Simulation summary

r²SCAN run on α-quartz silicon dioxide (P3221), Ga atom occupying a Si lattice site adjacent to interstitial K, charge 0, atom: O with 1 Si at 1.59 Å, 1 Ga at 1.85 Å and 1 K at 2.38 Å, 1.8 Å from the defect finished: net Bader charge on O in the ground state = -1.52 e, defect-induced change in the Bader charge on oxygen = 0.11 e
r²SCAN run on ordered Hf0.5Zr0.5O2 (Pc), N atom occupying an O lattice site adjacent to a Si atom occupying a Hf lattice site, +3 charge state, polar o-phase, Hf and Zr ordered on alternate (001) planes, O site with O–Hf = 2.04–2.13 Å (×2) and O–Zr = 2.17 Å (×1) finished: Bader charge of one O atom 2.9 Å from the defect center = -1.31 e, Bader charge of one O atom 3.2 Å from the defect center = -1.32 e, Bader charge of one Zr atom 3.3 Å from the defect center = 2.65 e, Bader charge of one Hf atom 3.3 Å from the defect center = 2.63 e, Bader charge of one O atom 3.5 Å from the defect center = -1.34 e, Bader charge of one Zr atom 3.5 Å from the defect center = 2.69 e
r²SCAN run on monoclinic hafnia, La atom occupying a Hf lattice site adjacent to a S atom occupying an O lattice site, -1 charge state, on the oxygen site with 3 hafnium neighbors between 2.04 and 2.14 Å finished: average net Bader charge of 3 oxygen atoms at a distance of 3.5 Å from the defect centre = -1.35 e, Bader charge of one O atom 3.6 Å from the defect center = -1.35 e, Bader charge of one O atom 3.8 Å from the defect center = -1.35 e, Bader charge of one O atom 3.9 Å from the defect center = -1.29 e, Bader charge of one Hf atom 4.0 Å from the defect center = 2.63 e